{"compound": "Ba₂Ca₃Au₂", "space_group": "C2/m", "method": "r2SCAN", "average volume per atom [Å3/atom]": 37.0}
{"compound": "Rb₂LiYCl₆", "space_group": "Fm3̄m", "method": "r2SCAN+rVV10", "average volume per atom [Å3/atom]": 26.9}